First-principles data

NiMgF₆ (Fm-3m) | r2SCAN | mass per unit volume 3.13 g cm⁻³ | decomposition energy ΔEd (compound minus competing phases) 53 meV/atom | cohesive energy 3.90 eV atom⁻¹
TbPO4 (I41/amd) | r2SCAN | mass per unit volume 5.82 g cm⁻³ | decomposition energy ΔEd (compound minus competing phases) -203 meV/atom
SnGeTe₂ (R3m) | r2SCAN+rVV10 | mass per unit volume 6.28 g cm⁻³ | decomposition energy ΔEd (compound minus competing phases) 28 meV/atom | cohesive energy 3.28 eV atom⁻¹
PbTi₂Si₃ (Pmmn) | r2SCAN | mass per unit volume 6.32 g cm⁻³ | decomposition energy ΔEd (compound minus competing phases) 328 meV/atom | cohesive energy 4.58 eV atom⁻¹ | N(EF) 0.45 per eV per atom
ScZr2N3 (C2/m) | r2SCAN | mass per unit volume 6.31 g cm⁻³ | decomposition energy ΔEd (compound minus competing phases) 5 meV/atom | cohesive energy 7.00 eV atom⁻¹ | N(EF) 0.26 per eV per atom
Ti₂LiN (P6₃/mmc) | r2SCAN | mass per unit volume 3.34 g cm⁻³ | decomposition energy ΔEd (compound minus competing phases) 204 meV/atom | N(EF) 0.27 per eV per atom
Sr4Te3 (R-3m) | r2SCAN | mass per unit volume 4.19 g cm⁻³ | decomposition energy ΔEd (compound minus competing phases) 53 meV/atom | cohesive energy 3.69 eV atom⁻¹ | N(EF) 0.18 per eV per atom
orthorhombic GaFeO₃ | r2SCAN+U | mass per unit volume 5.51 g cm⁻³ | decomposition energy ΔEd (compound minus competing phases) 10 meV/atom; vs expt.: density 5330 kg/m³, or 5.33 g/cm³
BeDyCsTe₃ (Cmcm) | r2SCAN+rVV10 | mass per unit volume 5.51 g cm⁻³ | decomposition energy ΔEd (compound minus competing phases) 22 meV/atom
Ag2InAlSe4 (I-4) | r2SCAN+rVV10 | mass per unit volume 5.39 g cm⁻³ | decomposition energy ΔEd (compound minus competing phases) 1 meV/atom | cohesive energy 3.54 eV atom⁻¹
La₄TlTe₃ (Pm-3m) | r2SCAN+rVV10 | mass per unit volume 6.98 g cm⁻³ | decomposition energy ΔEd (compound minus competing phases) -9 meV/atom | cohesive energy 4.90 eV atom⁻¹ | N(EF) 0.32 per eV per atom
La4Cu2O (I4/mmm) | r2SCAN+rVV10 | mass per unit volume 6.59 g cm⁻³ | decomposition energy ΔEd (compound minus competing phases) 50 meV/atom | cohesive energy 4.94 eV atom⁻¹ | N(EF) 0.84 per eV per atom
PNF2 (Cmc21) | rev-vdW-DF2 | mass per unit volume 2.46 g cm⁻³ | decomposition energy ΔEd (compound minus competing phases) -79 meV/atom; vs expt.: PNF2 (monoclinic, P21/c): density 2.239 g/cm³ (293 K)
MoLuO₄ (P-1) | r2SCAN+rVV10 | mass per unit volume 7.48 g cm⁻³ | decomposition energy ΔEd (compound minus competing phases) 77 meV/atom | cohesive energy 6.51 eV atom⁻¹
Mg2Ru3O8 (C2/m) | r2SCAN | mass per unit volume 5.55 g cm⁻³ | decomposition energy ΔEd (compound minus competing phases) 104 meV/atom | cohesive energy 5.10 eV atom⁻¹
MnSb2O4 (P42/mbc) | r2SCAN+U | mass per unit volume 5.22 g cm⁻³ | decomposition energy ΔEd (compound minus competing phases) -34 meV/atom; vs expt.: density 5.31 g/cm³ (Pb3O4 type, X-ray density)
VNbO₅ (P4/nmm) | r2SCAN | mass per unit volume 3.96 g cm⁻³ | decomposition energy ΔEd (compound minus competing phases) 8 meV/atom | cohesive energy 6.33 eV atom⁻¹
SnZrSrBaO₆ (F-43m) | r2SCAN | mass per unit volume 6.24 g cm⁻³ | decomposition energy ΔEd (compound minus competing phases) 20 meV/atom | cohesive energy 6.02 eV atom⁻¹
Ho₃ONSe₂ (C2/m) | r2SCAN+rVV10 | mass per unit volume 8.09 g cm⁻³ | decomposition energy ΔEd (compound minus competing phases) 4 meV/atom
Sc5HfN5 (C2/m) | r2SCAN | mass per unit volume 5.71 g cm⁻³ | decomposition energy ΔEd (compound minus competing phases) 25 meV/atom | cohesive energy 6.56 eV atom⁻¹ | N(EF) 0.28 per eV per atom
Cu6SnMoS8 (F-43m) | r2SCAN | mass per unit volume 4.50 g cm⁻³ | decomposition energy ΔEd (compound minus competing phases) -17 meV/atom | cohesive energy 3.99 eV atom⁻¹; vs expt.: Cu6SnMoS8 (hemusite): density 4.469 g/cm³ (calculated from X-ray cell)
SnIn₂CdAs₄ (I-42m) | r2SCAN+rVV10 | mass per unit volume 5.63 g cm⁻³ | decomposition energy ΔEd (compound minus competing phases) 1 meV/atom | cohesive energy 3.06 eV atom⁻¹
NiAuBi2 (P-3m1) | r2SCAN+rVV10 | mass per unit volume 12.66 g cm⁻³ | cohesive energy 3.47 eV atom⁻¹ | N(EF) 0.44 per eV per atom
NiBaGe (Pnma) | r2SCAN+rVV10 | mass per unit volume 6.02 g cm⁻³ | decomposition energy ΔEd (compound minus competing phases) -36 meV/atom | cohesive energy 4.28 eV atom⁻¹ | N(EF) 0.62 per eV per atom